Simulation summary

When a (001)-oriented triclinic ZnCr2F12 surface (space group P-1) is calculated with r2SCAN+rVV10, the IP is 9.02 eV.

When rhombohedral PbCdF6 (space group R-3) is calculated with r2SCAN meta-GGA, the volume per atom is 15.6 Å3/atom.